DFT results

Formula & Space group & Case & Functional & Median of the optical transition energies [eV] \\
\hline
YInCl₆ & No. 15 & - & HSE06+D3(BJ) & 10.19 \\
CaBi₂HfO₆ & No. 146 & under 8 GPa & DFT-PBEsol & 6.194 \\
BiSeBr & No. 11 & - & r2SCAN+D4 & 4.314 \\
CsScSe2 & Immm & at 8 GPa & DFT (r2SCAN) & 5.552 \\